WC predicts that orthorhombic Ba3GeS3O2 [Cmm2] (remark: doubtful: it includes the strain energy of another functional's geometry) has an excess enthalpy over a mechanical mixture of P-43m Ba3GeO5 and P-43m Ba3GeS5 of 8.214 meV atom⁻¹.